DFT-LDA run on Rb₂Ga₂SiGe (space group P-6m2, No. 187) (remark: without LO-TO splitting) finished: highest-frequency Γ mode without LO–TO splitting = 367 1/cm
DFT (PBEsol) run on NaMoCl6 (space group R-3), +1% uniaxial strain along [0001] (remark: without LO-TO splitting) finished: highest-frequency Γ mode without LO–TO splitting = 360 1/cm